Simulation summary

Ru₂CuAl₃ [Pmma, orthorhombic], (001) slab, 12.6 Å film | HSE06 (remark: doubtful: it includes the strain energy of another functional's geometry) | surface energy per unit area 1.4 J/m^2
Cs2KCrBr6 [Fm-3m], (110) surface, 15.7 Å film | HSE06 | surface energy per unit area 0.2 J/m^2
CsNaCd₂Sb₂ [P3̄m1, trigonal], (112̄0) slab, 7.3 Å film | MACE-MPA-0 (machine-learned potential) | surface energy per unit area 0.4 J/m^2
Ga₂S₂Te [Cc, monoclinic], (010) slab, 13.9 Å film | r2SCAN+D4 | surface energy per unit area 0.7 J/m^2
BeZnTe₂ [Pna2₁, orthorhombic], (010) slab, 4.1 Å film | HSE06 | surface energy per unit area 0.2 J/m^2
Mg₂NiGa₃ [Cmcm, orthorhombic], (010) slab, 4.2 Å film | LDA (remark: doubtful: it includes the strain energy of another functional's geometry) | surface energy per unit area 1.2 J/m^2
TaWN [P4/nmm, tetragonal], (100) slab, 4.6 Å film | PBEsol | surface energy per unit area 3.6 J/m^2
ScHf₂N₃ [P3̄m1, trigonal], (101̄0) slab, 5.5 Å film | r2SCAN+SOC (remark: doubtful: it includes the strain energy of another functional's geometry) | surface energy per unit area 3.1 J/m^2
rock-salt chromium(III) nitride [Fm3̄m, cubic], (001) slab, 18.2 Å film | r2SCAN (remark: not the ground state; doubtful) | surface energy per unit area 1.5 J/m^2
IrRh₂Pt [R3̄m, rhombohedral], (112̄0) slab, 8.1 Å film | vdW-DF-cx (remark: doubtful: it includes the strain energy of another functional's geometry) | surface energy per unit area 3.2 J/m^2
CoPdNi₂ [I4̄m2, tetragonal], (100) slab, 5.4 Å film | HISS (remark: doubtful: it includes the strain energy of another functional's geometry) | surface energy per unit area 1.2 J/m^2
Y₃PtAu₂In₃ [P6̄2m, hexagonal], (101̄0) slab, 6.6 Å film | LDA (remark: doubtful: it includes the strain energy of another functional's geometry) | surface energy per unit area 1.6 J/m^2
TiBi₂ [Fddd, orthorhombic], (010) slab, 10.1 Å film | PET-OMat-S (machine-learned potential) | surface energy per unit area 0.6 J/m^2
InAl2P2As [P63mc], (10-10) surface, 10.4 Å film | HSE06 | surface energy per unit area 0.6 J/m^2
magnesium pyrovanadate [C2/m, monoclinic], (110) slab, 15.1 Å film | MS1 (remark: doubtful: it includes the strain energy of another functional's geometry) | surface energy per unit area 0.6 J/m^2
ZrNi₂Si₂ [I4/mmm, tetragonal], (100) slab, 7.5 Å film | PBEsol | surface energy per unit area 2.5 J/m^2